DFT results

formula & space group & system & functional & result \\
\hline
LiLuC2O6 & R-3 & Pb substituting for Lu, 1 in 4 & r²SCAN & unit-cell edge length a 4.823 Å; mean distance between the dopant and its 6 nearest neighbours 2.384 Å; relative change in volume per atom 1.588 % \\
(100) La$_{4}$GaSb surface & C2/c & 4.1 Å thick film & r²SCAN & surface energy σ 0.99 J m-2 \\
palmierite-type Ba3Nb2O8 & R-3m & Sn substituting for Nb, 1 in 4 & LAK & cell spin magnetic moment 1 Bohr magnetons; max. atomic spin moment m$_{s}$ 0.260 Bohr magnetons \\
Ta$_{2}$W$_{3}$S$_{10}$ & P1 & substitutional O impurity at the S site (site 10 of 10), 1/20 substitution & HISS & electronic density of states near the Fermi level (within about 0.4 eV) 0.155 states/eV per atom \\